Simulation summary

compound & symmetry & case & theory & mean nearest-neighbour distance [angstrom] & shortest Zn–X distance (X in the first shell) [angstrom] & maximum distance from Zn to its first-shell neighbors [angstrom] \\
\hline
ordered H$_2$Mg$_{0.5}$Zn$_{0.5}$O$_2$ & #12 & +1.5% uniaxial strain along [010], other dimensions held & PBE+D3(BJ) & 1.199 & 2.135 & 2.150 \\